TaS5 (P21/m)
functional: r²SCAN + SOC
remark: The undoped crystal's own electrons and holes change the coefficient by 10 μV/K or more up to 10²¹ per cm³ at 300 K, up to 10²¹ at 600 K and up to 10²¹ at 900 K, and the second set's often at heavier doping and lower temperature too. Those values, of which some even have their sign reversed, hang on the overlap, and on giving electrons and holes the same relaxation time. r2SCAN can close a real gap. HSE06 gives these bands no gap
undoped Seebeck coefficient along the second-best conducting direction at room temperature: 2 uV/K
undoped Seebeck coefficient along the second-best conducting direction at 600 K: 3 uV/K
undoped Seebeck coefficient along the second-best conducting direction at 900 K: 2 uV/K